At the DFT-HSE06 level, a thin film exposing the (010) face of Ni<sub>2</sub>GaP (film thickness ~8 Å, plane indexed on the ordered lattice) shows an E<sub>vac</sub> − E<sub>F</sub> of 4.79 eV.

At the DFT-r2SCAN level, a thin film exposing the (10-10) face of LaRuZn (thickness: approx. 12 Å, indexing: ordered cell, substitution: Y for outermost La) shows an E<sub>vac</sub> − E<sub>F</sub> of 3.04 eV.

At the DFT-HSE06 level, a BaInGe(11-20) slab in P3m1 (6.8 Å slab) (remark: doubtful) shows an E<sub>vac</sub> − E<sub>F</sub> of 3.13 eV.

At the DFT-r2SCAN level, a thin film exposing the (110) face of VMnAl<sub>2</sub> (around 12 angstroms thick, outermost aluminum swapped out for silicon) (remark: doubtful) shows an E<sub>vac</sub> − E<sub>F</sub> of 4.28 eV.

According to DFT-PBEsol, a Pt<sub>3</sub>Al<sub>2</sub>(0001) slab in P6<sub>3</sub>/mmc (6.5 Å slab) has an E<sub>vac</sub> − E<sub>F</sub> of 4.91 eV.

According to DFT-r2SCAN, a Ti<sub>3</sub>Pd<sub>3</sub>Ge<sub>2</sub>Si(10-10) slab in P-62m (5.7 Å slab) has an E<sub>vac</sub> − E<sub>F</sub> of 3.78 eV.

At the DFT-PBEsol level, a Ta<sub>4</sub>AlSi(1 0 0) slab in I422 (9.3 Å slab) shows an E<sub>vac</sub> − E<sub>F</sub> of 3.89 eV.

At the DFT-PBEsol level, a thin film exposing the (11-20) face of LaY<sub>4</sub>Al<sub>2</sub> (thickness: approx. 8 Å, indexing: ordered cell, substitution: Ga for outermost Al) shows an E<sub>vac</sub> − E<sub>F</sub> of 3.34 eV.

According to DFT-PBEsol, a Ti<sub>4</sub>Al<sub>3</sub>(0001) slab in P6<sub>3</sub>/m (11.2 Å slab) has an E<sub>vac</sub> − E<sub>F</sub> of 4.37 eV.

At the DFT-PBEsol level, a thin film exposing the (11-20) face of MgIr<sub>2</sub>Zn<sub>6</sub> (~7 Å thick ({10-10} of the parent hexagonal lattice), outermost Zn replaced by Ag) shows an E<sub>vac</sub> − E<sub>F</sub> of 4.23 eV.

At the rev-vdW-DF2 level, a La<sub>2</sub>Ir(10-10) slab in P-3m1 (10.9 Å slab) shows an E<sub>vac</sub> − E<sub>F</sub> of 2.88 eV.

According to SG4, a TaW<sub>2</sub>Mo(1 1 0) slab in P4mm (6.7 Å slab) has an E<sub>vac</sub> − E<sub>F</sub> of 4.73 eV.